Computed values

La6Pd13Zn4 (Im-3m), r2SCAN structure by r²SCAN + Boltzmann transport with a constant mean free path (remark: this method missed its lab check) → ordinary low-field Hall coefficient R_H at 295 K (negative for electrons) 2.80 ×10⁻¹⁰ m³/C
Pd5InSe (palladium indium selenide) (#123), relaxed using the r2SCAN functional by r²SCAN + Boltzmann transport with a constant mean free path (remark: this method missed its lab check) → weak-field ordinary Hall coefficient at 295 K with the magnetic field along the a axis -5.61 ×10⁻¹⁰ m³/C, low-field ordinary Hall coefficient R_H at 295 K for B ∥ c -4.33 ×10⁻¹⁰ m³/C, low-field ordinary Hall constant at 295 K, averaged over field directions (positive if hole-like) -5.19 ×10⁻¹⁰ m³/C
alpha′-Ag3In by PBEsol + Boltzmann transport with electron-phonon scattering (remark: the same calculation in r2SCAN missed its lab check on Hall coefficients for a constant mean free path; may not be converged) → ordinary low-field Hall coefficient R_H at 295 K (negative for electrons) -0.099 ×10⁻¹⁰ m³/C, Hall mobility limited by electron-phonon scattering at T = 295 K 2.0 cm²/Vs
Sc-Pd-Ga compound ScPd2Ga (#225), relaxed using the r2SCAN functional by LAK + Boltzmann transport with a constant mean free path (remark: the same calculation in r2SCAN missed its lab check; the lattice has imaginary phonons at 295 K in one or more functionals) → ordinary low-field Hall coefficient R_H at 295 K (negative for electrons) 1.01 ×10⁻¹⁰ m³/C
trigonal BaSi2 (P-3m1), r2SCAN structure by PBEsol + Boltzmann transport with a constant relaxation time (remark: the same calculation in r2SCAN missed its lab check on Hall coefficients for a constant mean free path) → weak-field ordinary Hall coefficient at 295 K with the magnetic field along the a axis -3.28 ×10⁻¹⁰ m³/C, low-field ordinary Hall coefficient R_H at 295 K for B ∥ c -3.85 ×10⁻¹⁰ m³/C, low-field ordinary Hall constant at 295 K, averaged over field directions (positive if hole-like) -3.47 ×10⁻¹⁰ m³/C
LaNi5P3 (lanthanum nickel phosphide) (#63), r2SCAN-relaxed structure, a < c < b by r²SCAN + SOC + Boltzmann transport with a constant relaxation time (remark: the same calculation in r2SCAN missed its lab check on Hall coefficients for a constant mean free path) → weak-field ordinary Hall coefficient at 295 K with the magnetic field along the a axis 4.01 ×10⁻¹⁰ m³/C, ordinary low-field Hall coefficient R_H for B ∥ b at 295 K (negative for electrons) -0.094 ×10⁻¹⁰ m³/C, low-field ordinary Hall coefficient R_H at 295 K for B ∥ c 3.36 ×10⁻¹⁰ m³/C, low-field ordinary Hall constant at 295 K, averaged over field directions (positive if hole-like) 2.42 ×10⁻¹⁰ m³/C
SnNb3S6 (tin niobium sulfide) (#182), relaxed using the r2SCAN functional by HSE06 + Boltzmann transport with a constant mean free path (remark: the same calculation in r2SCAN missed its lab check; so anisotropic that a polycrystal's value can lie far from the mean) → weak-field ordinary Hall coefficient at 295 K with the magnetic field along the a axis 8.52 ×10⁻¹⁰ m³/C, low-field ordinary Hall coefficient R_H at 295 K for B ∥ c 15.6 ×10⁻¹⁰ m³/C, low-field ordinary Hall constant at 295 K, averaged over field directions (positive if hole-like) 10.9 ×10⁻¹⁰ m³/C
Ca-Au-Cd compound CaAu4Cd2 (#139), relaxed using the r2SCAN functional by r²SCAN + Boltzmann transport with a constant mean free path (remark: this method missed its lab check; a component's sign depends on the scattering that is assumed; the bands' parts of the mean Hall coefficient nearly cancel, so unequal scattering could change even its sign) → weak-field ordinary Hall coefficient at 295 K with the magnetic field along the a axis -0.205 ×10⁻¹⁰ m³/C, low-field ordinary Hall coefficient R_H at 295 K for B ∥ c 1.79 ×10⁻¹⁰ m³/C, low-field ordinary Hall constant at 295 K, averaged over field directions (positive if hole-like) 0.459 ×10⁻¹⁰ m³/C
MoPt2 (Immm), r2SCAN structure, axes a < b < c by LAK + Boltzmann transport with a constant relaxation time (remark: the same calculation in r2SCAN missed its lab check on Hall coefficients for a constant mean free path; the lattice has imaginary phonons at 295 K in one or more functionals; so anisotropic that a polycrystal's value can lie far from the mean) → weak-field ordinary Hall coefficient at 295 K with the magnetic field along the a axis 4.11 ×10⁻¹⁰ m³/C, ordinary low-field Hall coefficient R_H for B ∥ b at 295 K (negative for electrons) 0.849 ×10⁻¹⁰ m³/C, low-field ordinary Hall coefficient R_H at 295 K for B ∥ c 1.80 ×10⁻¹⁰ m³/C, low-field ordinary Hall constant at 295 K, averaged over field directions (positive if hole-like) 2.25 ×10⁻¹⁰ m³/C
HfRhGe (hafnium rhodium germanide) (#189), relaxed using the r2SCAN functional by HSE06 + Boltzmann transport with a constant mean free path (remark: the same calculation in r2SCAN missed its lab check) → weak-field ordinary Hall coefficient at 295 K with the magnetic field along the a axis 2.35 ×10⁻¹⁰ m³/C, low-field ordinary Hall coefficient R_H at 295 K for B ∥ c 9.78 ×10⁻¹⁰ m³/C, low-field ordinary Hall constant at 295 K, averaged over field directions (positive if hole-like) 4.83 ×10⁻¹⁰ m³/C
Mg-Ru compound Mg3Ru2 (#213), relaxed using the r2SCAN functional by HSE06 + Boltzmann transport with a constant mean free path (remark: the same calculation in r2SCAN missed its lab check; the mean Hall coefficient's sign depends on the scattering that is assumed) → ordinary low-field Hall coefficient R_H at 295 K (negative for electrons) 4.26 ×10⁻¹⁰ m³/C
NbIrSi (niobium iridium silicide) (#62), geometry optimized at the r²SCAN level, axis convention b < a < c by r²SCAN + SOC + Boltzmann transport with a constant mean free path (remark: the same calculation in r2SCAN missed its lab check; a component's sign depends on the scattering that is assumed) → weak-field ordinary Hall coefficient at 295 K with the magnetic field along the a axis 6.57 ×10⁻¹⁰ m³/C, ordinary low-field Hall coefficient R_H for B ∥ b at 295 K (negative for electrons) -0.972 ×10⁻¹⁰ m³/C, low-field ordinary Hall coefficient R_H at 295 K for B ∥ c -17.8 ×10⁻¹⁰ m³/C, low-field ordinary Hall constant at 295 K, averaged over field directions (positive if hole-like) -4.07 ×10⁻¹⁰ m³/C
sodium thallide (NaTl) (#63), r2SCAN-relaxed structure, c < b < a by r²SCAN + Boltzmann transport with a constant mean free path (remark: this method missed its lab check; a component's sign depends on the scattering that is assumed; the bands' parts of the mean Hall coefficient nearly cancel, so unequal scattering could change even its sign; so anisotropic that a polycrystal's value can lie far from the mean) → weak-field ordinary Hall coefficient at 295 K with the magnetic field along the a axis 1.10 ×10⁻¹⁰ m³/C, ordinary low-field Hall coefficient R_H for B ∥ b at 295 K (negative for electrons) -4.69 ×10⁻¹⁰ m³/C, low-field ordinary Hall coefficient R_H at 295 K for B ∥ c 1.27 ×10⁻¹⁰ m³/C, low-field ordinary Hall constant at 295 K, averaged over field directions (positive if hole-like) -0.773 ×10⁻¹⁰ m³/C
Ca-Cu-Al compound Ca3Cu2Al7 (#166), relaxed using the r2SCAN functional by LAK + Boltzmann transport with a constant relaxation time (remark: the same calculation in r2SCAN missed its lab check on Hall coefficients for a constant mean free path) → weak-field ordinary Hall coefficient at 295 K with the magnetic field along the a axis 0.431 ×10⁻¹⁰ m³/C, low-field ordinary Hall coefficient R_H at 295 K for B ∥ c 2.56 ×10⁻¹⁰ m³/C, low-field ordinary Hall constant at 295 K, averaged over field directions (positive if hole-like) 1.14 ×10⁻¹⁰ m³/C
LaIrAs (lanthanum iridium arsenide) (#109), relaxed using the r2SCAN functional by PBEsol + Boltzmann transport with a constant relaxation time (remark: the same calculation in r2SCAN missed its lab check on Hall coefficients for a constant mean free path; a component's sign depends on the scattering that is assumed) → weak-field ordinary Hall coefficient at 295 K with the magnetic field along the a axis 2.46 ×10⁻¹⁰ m³/C, low-field ordinary Hall coefficient R_H at 295 K for B ∥ c -0.982 ×10⁻¹⁰ m³/C, low-field ordinary Hall constant at 295 K, averaged over field directions (positive if hole-like) 1.31 ×10⁻¹⁰ m³/C
Pt-In compound PtIn (#12), r²SCAN geometry, b < c < a setting by PBEsol + Boltzmann transport with a constant relaxation time (remark: the same calculation in r2SCAN missed its lab check on Hall coefficients for a constant mean free path; so anisotropic that a polycrystal's value can lie far from the mean) → low-field ordinary Hall constant at 295 K, averaged over field directions (positive if hole-like) 1.79 ×10⁻¹⁰ m³/C
Pd-Bi compound Pd5Bi2 (#12), r²SCAN geometry, b < c < a setting by r²SCAN + Boltzmann transport with a constant mean free path (remark: this method missed its lab check; the bands' parts of the mean Hall coefficient nearly cancel, so unequal scattering could change even its sign) → low-field ordinary Hall constant at 295 K, averaged over field directions (positive if hole-like) 0.297 ×10⁻¹⁰ m³/C
rock-salt tin antimonide by r²SCAN + Boltzmann transport with electron-phonon scattering (remark: this method missed its lab check on Hall coefficients for a constant mean free path; without dispersion, so weakly bound layers or chains may lie too far apart; the phonons aren't converged) → ordinary low-field Hall coefficient R_H at 295 K (negative for electrons) -1.73 ×10⁻¹⁰ m³/C, Hall mobility limited by electron-phonon scattering at T = 295 K 16 cm²/Vs
TaRhGe (tantalum rhodium germanide) (#62), geometry optimized at the r²SCAN level, axis convention b < a < c by r²SCAN + SOC + Boltzmann transport with a constant relaxation time (remark: the same calculation in r2SCAN missed its lab check on Hall coefficients for a constant mean free path; the mean Hall coefficient's sign depends on the scattering that is assumed) → weak-field ordinary Hall coefficient at 295 K with the magnetic field along the a axis -14.0 ×10⁻¹⁰ m³/C, ordinary low-field Hall coefficient R_H for B ∥ b at 295 K (negative for electrons) -0.764 ×10⁻¹⁰ m³/C, low-field ordinary Hall coefficient R_H at 295 K for B ∥ c -41.7 ×10⁻¹⁰ m³/C, low-field ordinary Hall constant at 295 K, averaged over field directions (positive if hole-like) -18.8 ×10⁻¹⁰ m³/C
InNbS2 (P-6m2), r2SCAN structure by r²SCAN + Boltzmann transport with a constant relaxation time (remark: this method missed its lab check on Hall coefficients for a constant mean free path) → weak-field ordinary Hall coefficient at 295 K with the magnetic field along the a axis 1.79 ×10⁻¹⁰ m³/C, low-field ordinary Hall coefficient R_H at 295 K for B ∥ c 0.431 ×10⁻¹⁰ m³/C, low-field ordinary Hall constant at 295 K, averaged over field directions (positive if hole-like) 1.34 ×10⁻¹⁰ m³/C
C15 Laves phase BaPd2 (Fd-3m), r2SCAN structure by r²SCAN + SOC + Boltzmann transport with a constant relaxation time (remark: the same calculation in r2SCAN missed its lab check on Hall coefficients for a constant mean free path; the mean Hall coefficient's sign depends on the scattering that is assumed) → ordinary low-field Hall coefficient R_H at 295 K (negative for electrons) 16.0 ×10⁻¹⁰ m³/C
Hf-Bi compound HfBi2 (#58), geometry optimized at the r²SCAN level, axis convention c < a < b by LAK + Boltzmann transport with a constant mean free path (remark: the same calculation in r2SCAN missed its lab check; without dispersion, so weakly bound layers or chains may lie too far apart; the mean Hall coefficient's sign depends on the scattering that is assumed; so anisotropic that a polycrystal's value can lie far from the mean) → weak-field ordinary Hall coefficient at 295 K with the magnetic field along the a axis 32.8 ×10⁻¹⁰ m³/C, ordinary low-field Hall coefficient R_H for B ∥ b at 295 K (negative for electrons) 17.5 ×10⁻¹⁰ m³/C, low-field ordinary Hall coefficient R_H at 295 K for B ∥ c 0.458 ×10⁻¹⁰ m³/C, low-field ordinary Hall constant at 295 K, averaged over field directions (positive if hole-like) 16.9 ×10⁻¹⁰ m³/C
Pt5TlAs (platinum thallium arsenide) (#123), relaxed using the r2SCAN functional by HSE06 + Boltzmann transport with a constant mean free path (remark: the same calculation in r2SCAN missed its lab check; a component's sign depends on the scattering that is assumed) → weak-field ordinary Hall coefficient at 295 K with the magnetic field along the a axis -4.57 ×10⁻¹⁰ m³/C, low-field ordinary Hall coefficient R_H at 295 K for B ∥ c 2.92 ×10⁻¹⁰ m³/C, low-field ordinary Hall constant at 295 K, averaged over field directions (positive if hole-like) -2.08 ×10⁻¹⁰ m³/C
YMgGa (P-62m), r2SCAN structure by HSE06 + Boltzmann transport with a constant relaxation time (remark: the same calculation in r2SCAN missed its lab check on Hall coefficients for a constant mean free path; the mean Hall coefficient's sign depends on the scattering that is assumed; so anisotropic that a polycrystal's value can lie far from the mean) → weak-field ordinary Hall coefficient at 295 K with the magnetic field along the a axis -38.4 ×10⁻¹⁰ m³/C, low-field ordinary Hall coefficient R_H at 295 K for B ∥ c 216 ×10⁻¹⁰ m³/C, low-field ordinary Hall constant at 295 K, averaged over field directions (positive if hole-like) 46.5 ×10⁻¹⁰ m³/C